Simulation summary

We ran r2SCAN+rVV10 on neutral V_Ra in radium yttrium osmium oxide Ra2YOsO6 in I4/mmm (40-atom cell, from the pure elements) (remark: not the ground state) and found that its energy of formation is 6.75 eV.